Calculated properties

According to DFT-PBEsol, a neutral O vacancy (site 4 of 4) in NaLiI6O16 (space group P-4) (24-atom cell, from the pure elements) (remark: doubtful: it includes the strain energy of another functional's geometry) has a formation energy E_f of 2.0 eV.

According to PET-OMat-S (machine-learned potential), neutral Si_Mg in Mg₄SnSiO₈ (space group F4̄3m) (28-atom cell, chemical potentials of the pure elements) has a formation energy E_f of 3.7 eV.

At the DFT-PBE level, neutral v_F in aluminium fluoride (space group Pm3̄m) (32-atom supercell, Al-rich conditions) shows a formation energy E_f of 2.0 eV.

According to PBE+D3, neutral v_O (site 2 of 2) in stannic oxide (space group Pbca) (48-atom supercell, Sn-rich conditions) (remark: doubtful: it includes the strain energy of another functional's geometry) has a formation energy E_f of 1.2 eV.

At the DFT (r2SCAN) level, neutral v_S in bismuth oxysulfide (space group I4/mmm) (25-atom cell, chemical potentials of the pure elements) (remark: doubtful: it includes the strain energy of another functional's geometry) shows a formation energy E_f of 3.1 eV.

At the DFT (r2SCAN) level, neutral v_Ga (next to 1 Al, 2 S and 1 Se) in a sheet of AlGa₅Se₃S₃ (36-atom cell, chemical potentials of the pure elements) (remark: doubtful: it includes the strain energy of another functional's geometry) shows a formation energy E_f of 2.6 eV.

According to SevenNet-0 (machine-learned potential), a neutral C interstitial in W2CSi (space group P63/mmc) (32-atom cell, from the pure elements) (remark: doubtful: it relaxed to a cell whose proportions differ from the given one's by over 8%) has a formation energy E_f of 1.5 eV.

According to DFT-PBEsol, neutral v_Si in ordered Si₀.₅Ge₀.₅ (space group Imm2) (Si-rich limit, 32-atom supercell, -1% (001) biaxial strain ({100} of the parent tetragonal lattice)) has a formation energy E_f of 2.3 eV.

At the DFT-PBE level, neutral As_Sb (site 3 of 4) in GaAlAsSb (space group Pm) (32-atom cell, chemical potentials of the pure elements) (remark: doubtful: it includes the strain energy of another functional's geometry) shows a formation energy E_f of -0.5 eV.

According to DFT (r2SCAN), neutral v_Si (site 5 of 9) in ordered Ge₀.₁Si₀.₉ (space group Cm) (30-atom supercell, Si-rich conditions) (remark: doubtful) has a formation energy E_f of 3.9 eV.

At the DFT (LDA) level, neutral v_Ge (site 2 of 2) in alpha-germanium(IV) nitride (28-atom supercell, N-rich conditions) (remark: doubtful: it includes the strain energy of another functional's geometry) shows a formation energy E_f of 8.6 eV.

According to MS2, neutral Ge_Hf in hafnium germanate (space group Cmmm) (24-atom cell, chemical potentials of the pure elements) (remark: doubtful: it includes the strain energy of another functional's geometry) has a formation energy E_f of 6.2 eV.